Computed values

Formula; Space group; Theory; Result
La3Mg3HfTaO12; No. 206; r²SCAN, for its lowest face; γs 1.42 J m-2
TaMoN2; No. 194; r²SCAN; "density 12.17 g/cm^3; formation energy ΔEcp relative to the most competing phases 55 meV/atom; E_coh 6.69 eV/atom; Fermi-level density of states 0.25 per eV per atom"